DFT results

formula & method & remark & work of separation, W$_{sep}$ [J/m^2] \\
\hline
the Σ7 (21-30)[0001] symmetric tilt grain boundary in hcp Ru & RPBE & not checked against measurements & 4.49 \\